CH3 adlayer on the Al-terminated Ni2Al3 (10-11) facet, surface cell area 1.21 nm²; r2SCAN+rVV10//rev-vdW-DF2 (remark: not checked against measurements; the surface itself rearranges; may be far too high, as forms that rebuild the surface were set aside); mean adsorption energy per adsorbate (negative if bound) (11.6 per nm²) -1.67 eV
RuAl(110) slab with Al/Ru termination and a CO adsorbate layer, surface cell area 1.01 nm²; r2SCAN+rVV10//rev-vdW-DF2 (remark: not checked against measurements; a forced packing, past saturation; the slab's lower magnetic state isn't used); mean adsorption energy per adsorbate (negative if bound) (13.8 per nm²) -1.64 eV; mean adsorption energy per adsorbate (negative if bound) (15.8 per nm²) -1.26 eV
adsorbed AlCl on Al/Cu-terminated η2-CuAl(001), axes b < c < a, surface cell area 1.23 nm²; RPBE//rev-vdW-DF2 (remark: not checked against measurements); mean adsorption energy per adsorbate (negative if bound) (0.8 per nm²) -1.42 eV; mean adsorption energy per adsorbate (negative if bound) (1.6 per nm²) -1.68 eV; mean adsorption energy per adsorbate (negative if bound) (2.4 per nm²) -1.66 eV; mean adsorption energy per adsorbate (negative if bound) (3.2 per nm²) -1.72 eV; mean adsorption energy per adsorbate (negative if bound) (4.1 per nm²) -1.67 eV; mean adsorption energy per adsorbate (negative if bound) (5.7 per nm²) -1.64 eV
adlayer of NO on Al-terminated D023-ZrAl3(110), surface cell area 1.47 nm²; optB88-vdW//rev-vdW-DF2 (remark: not checked against measurements; at best metastable in rev-vdW-DF2); mean adsorption energy per adsorbate (negative if bound) (0.7 per nm²) -3.31 eV; mean adsorption energy per adsorbate (negative if bound) (2.7 per nm²) -3.16 eV
MoO3 on Mo(321), surface cell area 1.11 nm²; rev-vdW-DF2 (remark: not checked against measurements; lies above a mixture of thinner and denser layers in rev-vdW-DF2); mean adsorption energy per adsorbate (negative if bound) (4.5 per nm²) -6.76 eV
adlayer of iPr-dad on Al-terminated NiAl(100), 1.49 nm² cell, iPr-dad: 1,4-diisopropyl-1,4-diazabutadiene; r2SCAN+rVV10//rev-vdW-DF2 (remark: not checked against measurements); mean adsorption energy per adsorbate (negative if bound) (0.7 per nm²) -4.37 eV; mean adsorption energy per adsorbate (negative if bound) (1.3 per nm²) -4.34 eV; mean adsorption energy per adsorbate (negative if bound) (2.0 per nm²) -3.93 eV